Pd3In (space group Pm-3m, No. 221), under biaxial strain of +1.5% in the (111) plane, other dimensions fixed
functional: r²SCAN
electronic density of states near the Fermi level (within about 0.2 eV): 0.752 states/eV per atom
mean Fermi velocity ⟨v_F⟩: 3.743 10⁵ m/s
strain energy per atom: 7.732 meV atom⁻¹
average of the two in-plane principal stresses (tension taken as positive): 4.938 GPa

NbCo2Cu (space group P4/mmm, No. 123), at the lattice parameters of NbRh2Cu
functional: LDA
electronic density of states near the Fermi level (within about 0.2 eV): 0.273 states/eV per atom
mean Fermi velocity ⟨v_F⟩: 3.416 10⁵ m/s
maximum atom-resolved spin moment: 0.000 μ_B

LaCeIr2Ga6 (space group Amm2, No. 38)
functional: HSE06
electronic density of states near the Fermi level (within about 0.2 eV): 0.586 states/eV per atom

PdNi2Al (space group P4/mmm, No. 123)
functional: revTPSS
electronic density of states near the Fermi level (within about 0.2 eV): 0.734 states/eV per atom
mean Fermi velocity ⟨v_F⟩: 2.900 10⁵ m/s
electron spin polarization in an energy window around E_F: -56.51 %
maximum atom-resolved spin moment: 0.356 μ_B

SrPtSi3 (space group I4mm, No. 107)
functional: OFR2
electronic density of states near the Fermi level (within about 0.2 eV): 0.306 states/eV per atom

L12 VPd3, (111) biaxial strain, ε = +1.6%
functional: r²SCAN
remark: not the ground state
electronic density of states near the Fermi level (within about 0.2 eV): 0.883 states/eV per atom
mean Fermi velocity ⟨v_F⟩: 2.957 10⁵ m/s
electron spin polarization in an energy window around E_F: 55.14 %
maximum atom-resolved spin moment: 1.810 μ_B
average of the two in-plane principal stresses (tension taken as positive): 5.176 GPa

Rh2PtCoAl4 (space group R-3m, No. 166)
functional: PBEsol
electronic density of states near the Fermi level (within about 0.2 eV): 0.502 states/eV per atom
electron spin polarization in an energy window around E_F: 19.66 %
Voigt–Reuss–Hill shear modulus: 56.91 GPa
VRH Young's modulus: 156.0 GPa
second-order elastic constant C11: 323.7 GPa
second-order elastic constant C12: 152.6 GPa

RuIrGe2 (space group P4/mmm, No. 123)
functional: r²SCAN
electronic density of states near the Fermi level (within about 0.2 eV): 0.643 states/eV per atom
mean Fermi velocity ⟨v_F⟩: 3.979 10⁵ m/s
Drude plasma energy ħω_p averaged over directions: 6.393 eV
Drude plasma frequency for light polarized in the basal plane: 6.446 eV
unscreened plasma frequency along c: 6.286 eV
ρ × λ (directional average): 9.198 10⁻¹⁶ Ω m²

LaRu2GeP (space group I4mm, No. 107), (001) biaxial strain, ε = +1%
functional: vdW-DF-C09
electronic density of states near the Fermi level (within about 0.2 eV): 0.432 states/eV per atom
strain energy per atom: 3.063 meV atom⁻¹
average of the two in-plane principal stresses (tension taken as positive): 2.971 GPa

Sc2RuCd2 (space group I4/mmm, No. 139)
functional: PBEsol
electronic density of states near the Fermi level (within about 0.2 eV): 0.426 states/eV per atom
Voigt–Reuss–Hill shear modulus: 39.85 GPa
VRH Young's modulus: 104.0 GPa
second-order elastic constant C11: 162.3 GPa
second-order elastic constant C12: 60.93 GPa
second-order elastic constant C13: 74.80 GPa

Sc2NbZn (space group P4/mmm, No. 123)
functional: LDA
electronic density of states near the Fermi level (within about 0.2 eV): 0.983 states/eV per atom
mean Fermi velocity ⟨v_F⟩: 2.697 10⁵ m/s

Nb2OSe3 (space group P3m1, No. 156)
functional: rVV10
electronic density of states near the Fermi level (within about 0.2 eV): 1.007 states/eV per atom

rutile VO2 (space group P4_2/mnm, No. 136), at the lattice parameters of CrO2
functional: vdW-DF-C09
electronic density of states near the Fermi level (within about 0.2 eV): 0.538 states/eV per atom
electron spin polarization in an energy window around E_F: 96.99 %
maximum atom-resolved spin moment: 1.008 μ_B

MgAgCu2 (space group I-4m2, No. 119)
functional: PBEsol
electronic density of states near the Fermi level (within about 0.2 eV): 0.298 states/eV per atom
mean Fermi velocity ⟨v_F⟩: 11.26 10⁵ m/s
Voigt–Reuss–Hill shear modulus: 30.92 GPa
VRH Young's modulus: 84.63 GPa
second-order elastic constant C11: 120.1 GPa
second-order elastic constant C12: 107.1 GPa

Mn2PtB2 (space group Cmmm, No. 65)
functional: HSE06
electronic density of states near the Fermi level (within about 0.2 eV): 0.214 states/eV per atom
electron spin polarization in an energy window around E_F: 12.80 %
maximum atom-resolved spin moment: 4.023 μ_B

W3VCN (space group Imm2, No. 44), (010) biaxial strain, ε = +1.5%
functional: r²SCAN-L
electronic density of states near the Fermi level (within about 0.2 eV): 0.412 states/eV per atom